Crystal  Symmetry  Case  Theory  Remark  Result  expt.
MnAl (manganese aluminum)  Pm-3m, #221  -  LDA  -  density of electronic states g(E) within roughly 0.4 eV on either side of the Fermi level 1.158 states/eV per atom; spin polarisation near the Fermi level -66.34 %; largest on-site spin moment 1.823 Bohr magnetons  MnAl (τ, P4/mmm): ordered moment 1.94 μB (for Mn)
YbAl2Ge2  P-3m1, #164  -  PBEsol  -  density of electronic states g(E) within roughly 0.4 eV on either side of the Fermi level 2.377 states/eV per atom  -
ScTi5N6  C2/m, #12  -  LDA  -  density of electronic states g(E) within roughly 0.4 eV on either side of the Fermi level 0.388 states/eV per atom  -
Hf3PtCu2Zn3  P-62m, #189  -  SG4  -  density of electronic states g(E) within roughly 0.4 eV on either side of the Fermi level 0.715 states/eV per atom  -
Ti5Si  Cmmm, #65  Mo-for-Ti substitution (site 1 of 3), 1 out of 30  HISS  -  density of electronic states g(E) within roughly 0.4 eV on either side of the Fermi level 0.696 states/eV per atom  -
TiMo2Si2C5  R3m, #160  -  vdW-DF-cx  -  density of electronic states g(E) within roughly 0.4 eV on either side of the Fermi level 0.385 states/eV per atom  -
Ba3Zn4Si4  C2/m, #12  -  vdW-DF-cx  -  density of electronic states g(E) within roughly 0.4 eV on either side of the Fermi level 0.334 states/eV per atom  -
Ba3Sr3Ca8  P-1, #2  neutral Ca vacancy defect (next to 4 Ba, 6 Ca and 2 Sr), supercell size: 28 atoms  HSE06  -  density of electronic states g(E) within roughly 0.4 eV on either side of the Fermi level 1.068 states/eV per atom  -
HfTe2 (hafnium(IV) telluride)  P-3m1, #164  biaxially strained by -2.4% in the (0001) plane  rev-vdW-DF2  doubtful  density of electronic states g(E) within roughly 0.4 eV on either side of the Fermi level 0.290 states/eV per atom  -
Zr2AgZn6  P6/mmm, #191  neutral Zr-on-Zn antisite defect, supercell size: 27 atoms  v2-sregTM  -  density of electronic states g(E) within roughly 0.4 eV on either side of the Fermi level 0.540 states/eV per atom  -
Ti5Se4  I4/m  Pt substituting for Ti (12-fold site), 1 in 15  PBEsol  -  density of electronic states g(E) within roughly 0.4 eV on either side of the Fermi level 0.730 states/eV per atom  -
Hf2RuGe2  P4/mbm  neutral Hf vacancy, 30-atom cell  HSE06  -  density of electronic states g(E) within roughly 0.4 eV on either side of the Fermi level 0.361 states/eV per atom  -
fluorite-type AuIn2  -  Hf-for-In substitution, doped with 12.5% hafnium  PBEsol  -  density of electronic states g(E) within roughly 0.4 eV on either side of the Fermi level 0.412 states/eV per atom  -
Ti5Ni6Al  Immm, #71  -  LDA  -  density of electronic states g(E) within roughly 0.4 eV on either side of the Fermi level 1.109 states/eV per atom  -
Hf6NO  P-31c, #163  Zr-for-Hf substitution, doped with 8.33% zirconium  mBEEF  -  density of electronic states g(E) within roughly 0.4 eV on either side of the Fermi level 0.527 states/eV per atom  -
Y2IrNi3  R-3m, #166  -  PBEsol  -  density of electronic states g(E) within roughly 0.4 eV on either side of the Fermi level 0.811 states/eV per atom  -
Mg2NiGa3  Cmcm, #63  -  vdW-DF2  -  density of electronic states g(E) within roughly 0.4 eV on either side of the Fermi level 0.347 states/eV per atom  -
Ca2Au3InAl4  P-4m2  Hg substituting for In, 1 in 4  OFR2  -  density of electronic states g(E) within roughly 0.4 eV on either side of the Fermi level 0.410 states/eV per atom  -
ZrTe2  P63mc  Y substituting for Zr, 12.5% Y  rSCAN  -  density of electronic states g(E) within roughly 0.4 eV on either side of the Fermi level 0.228 states/eV per atom  -
PtCu2Al  P4/mmm, #123  neutral Cu vacancy defect, supercell size: 32 atoms  PBEsol  -  density of electronic states g(E) within roughly 0.4 eV on either side of the Fermi level 0.355 states/eV per atom  -
antiperovskite Co3InN  -  Bi-for-In substitution, 1 out of 7  PBEsol  -  density of electronic states g(E) within roughly 0.4 eV on either side of the Fermi level 0.791 states/eV per atom; spin polarisation near the Fermi level -41.33 %; net μ_spin per cell 19.04 Bohr magnetons; largest on-site spin moment 0.900 Bohr magnetons  -
Ca2Pt4Al3Si  P-4m2, #115  neutral Ca-on-Pt antisite defect (site 1 of 3), supercell size: 30 atoms  WC  -  density of electronic states g(E) within roughly 0.4 eV on either side of the Fermi level 0.469 states/eV per atom  -
Ru3FeGa2  P4/mmm, #123  Cd-for-Ga substitution, 1 out of 8  r2SCAN+rVV10  -  density of electronic states g(E) within roughly 0.4 eV on either side of the Fermi level 0.800 states/eV per atom; spin polarisation near the Fermi level -3.06 %; net μ_spin per cell 1.079 Bohr magnetons; largest on-site spin moment 3.096 Bohr magnetons  -
TaNb2WP4  Pmm2, #25  -  r2SCAN+SOC  -  density of electronic states g(E) within roughly 0.4 eV on either side of the Fermi level 0.314 states/eV per atom  -